Crystal; Case; Functional; Remark; Result
Co(0001)/C-terminated ζ-Fe2N-type W2C(110) stack; -; r²SCAN+rVV10; this method failed its lab check; "work of separation 3.53 J/m²; work of adhesion (at most twice the metal's surface energy) 3.53 J/m²; contact angle 67 degrees"
AlAs(001) with a VIr3 overlayer; -; r²SCAN with HSE06 band edges; this method failed its lab check; "electron barrier 0.67 eV; hole barrier 1.32 eV"
YOF(0001)/Cu(111) stack; -; r²SCAN+rVV10; this method missed its lab check; electronic permittivity of the film along the normal 3.11
crystalline Ir3Ru on amorphous Al2O3; -; r²SCAN; "a learned potential made the glass; this method failed its lab check"; effective work function 5.283 eV
YOF(0001)/Ge2Sb2Te5(0001) stack; -; r²SCAN+rVV10; -; "work of separation 0.23 J/m²; shortest distance across 3.20 Å; interface dipole 0.05 eV"
Ti4O5(001)/V3Ge(100) stack; -; r²SCAN+rVV10; -; "work of separation 3.08 J/m²; shortest distance across 1.97 Å; contact potential -1.60 eV"
Zr2Ag on AlN(10-10); -; r²SCAN with HSE06 band edges; this method failed its lab check; "electron barrier 2.30 eV; hole barrier 3.31 eV"
ScNi2Ga on Si(111); -; r²SCAN; -; interface energy -0.18 J/m²
Re(0001)/rock salt-type TiC(110) stack; -; r²SCAN+rVV10; -; spacing 1.41 Å
Nb(110)/cubic ZrO2(111) stack; -; r²SCAN+rVV10; -; "shortest distance across 2.19 Å; interface dipole 0.66 eV"
Hf5Te4(110) on In5Cl9(01-12); -; r²SCAN+rVV10 with HSE06 band edges; this method failed a lab check: a barrier's change between two metals on one substrate; "electron barrier 0.35 eV; hole barrier 3.33 eV"
F as an interstitial at the interface of In0.5Al0.5As on InP(001); 1.43×10¹⁴ per cm²; HSE06; -; "energy relative to the main interface site (as an interstitial, in the interior of InP) 0.72 eV; energy relative to the main interface site (as an interstitial, in the interface) 0.00 eV; energy relative to the main interface site (as an interstitial, in the interior of In0.5Al0.5As) -0.01 eV"
C in place of As at the interface of Ag(110) on GaAs(110); 2.2×10¹⁴ per cm²; HSE06; "the reference site may not be converged; a lone dopant may differ; an idealized interface; the same calculation in r2SCAN failed its lab check on Si and Ge"; segregation energy (from the interior of GaAs) -0.67 eV
LuPd(110)/AlAsO4(01-12) stack; -; r²SCAN+rVV10; -; "shortest distance across 2.15 Å; interface dipole -1.78 eV"
3C-SiC(001) with a PdGa overlayer; -; r²SCAN; -; interface energy 1.98 J/m²
YAlO3/LaAlO3 on LaAlO3(001); -; a dielectric-dependent hybrid + SOC; this method failed a lab check: barrier for electrons; electron barrier from the first layer into the second -1.946 eV
Ba3TiS5(001)/Sr3Sn2O7(100) stack; -; r²SCAN+rVV10; -; "work of separation 0.57 J/m²; shortest distance across 2.63 Å; interface dipole 2.24 eV"
TiN(001)/M′-fergusonite-type YTaO4(−111) stack; -; r²SCAN+rVV10; this method failed a lab check: a work of adhesion's change between two substrates; "work of separation 1.29 J/m²; work of adhesion (at most twice the metal's surface energy) 1.29 J/m²; contact angle 106 degrees"
Si(111) with a Ru2Si overlayer, with In segregation; -; r²SCAN with HSE06 band edges; this method failed its lab check; "electron barrier 0.70 eV; hole barrier 0.42 eV"
InGaP (43.75% In)/Al0.875Ga0.125As0.9375P0.0625 heterojunction, coherently strained to (110)-oriented GaAs; -; HSE06 + SOC; -; "electron barrier from the first layer into the second -0.008 eV; hole barrier from the first layer into the second 0.050 eV; calculated first layer's gap 1.942 eV; calculated second layer's gap 1.984 eV"
WTe2(001)/NaI(110) stack; -; r²SCAN+rVV10; -; "shortest distance across 3.44 Å; interface dipole -0.12 eV"
CrGeTe3(0001)/hexagonal CdS(10-10) stack; -; r²SCAN+rVV10; -; "work of separation 0.37 J/m²; shortest distance across 3.13 Å; interface dipole -0.80 eV"
TaB2(0001) on rhombohedral Al2O3(0001); -; r²SCAN+rVV10 with HSE06 band edges; this method failed a lab check: a barrier's change between two metals on one substrate; "electron barrier 4.16 eV; hole barrier 4.04 eV"
AlN(0001) with a MgPd overlayer; -; r²SCAN with HSE06 band edges; this method failed its lab check; "electron barrier 2.34 eV; hole barrier 3.27 eV"
Ru(0001)/scheelite-type HfGeO4(001) stack; -; r²SCAN+rVV10 with HSE06 band edges; -; electron barrier 2.07 eV
Pb(001) on CaMoO4(112) (scheelite structure); -; r²SCAN+rVV10; -; spacing 1.93 Å
K2SO4(100) on top of AlAs(110); -; r²SCAN+rVV10 with HSE06 band edges; -; "valence offset (film less substrate) -2.78 eV; conduction offset (film less substrate) 2.82 eV"
R-3m Sb(0001) on P42/ncm AuI(001); -; r²SCAN+rVV10; -; "shortest distance across 3.70 Å; interface dipole 0.09 eV"
largely disordered HfLa–a-ZrO2 interface; -; r²SCAN; a learned potential made the glass; "work function of the parted electrode 2.983 eV; unrelaxed work of separation 4.446 J/m²"
NdCd(110)/CuTe(001) stack; -; r²SCAN+rVV10; -; "work of separation 1.52 J/m²; shortest distance across 2.85 Å; contact potential -1.18 eV"
HoMg(110)/hexagonal La(0001) stack; -; r²SCAN+rVV10; -; "work of separation 1.77 J/m²; shortest distance across 3.24 Å; contact potential 0.38 eV"
ErPt3 on 4H-SiC(000-1); -; r²SCAN with HSE06 band edges; "this method failed its lab check; 4f levels left out"; "electron barrier 1.16 eV; hole barrier 1.97 eV"